Q: What does DFT (r2SCAN) give for Sr3Ag2Zn4 (C2/m)?
A: The elastic constant (C46) is 1.9 GPa.